Simulation summary

* CsLiCd3O4 [Cm]: TASK direction-averaged hole mass m_h (harmonic mean) 1.273 m_0
* Sc2S3 [Immm], on the lattice of Sc2Se3: revPBE0 calculated min. direct gap 3.587 eV; vs measured: unstrained Sc2S3 (Fddd): band gap = 2.78 eV
* tetragonal Ag2AlBSe4 [No. 82]: WC (remark: doubtful: it includes the strain energy of another functional's geometry) E_form -0.3 eV atom⁻¹
* rhombohedral HgIn4Sb4Se [No. 160]: HSE06 calculated min. direct gap 0.169 eV
* Li2SrTiO4 [I-42m]: PBEsol calculated electronic band gap 4.7 eV
* Re3SnS6Se2 [P3m1]: SOGGA average DOS within approximately ±0.4 eV of the Fermi level 0.579 states/eV per atom
* monoclinic Cu4S7SeSi2Zn2 [No. 6]: PBEsol m_e* 0.20 m_0
* orthorhombic Cu2GeS2Se [No. 44]: PBEsol E_form -0.3 eV atom⁻¹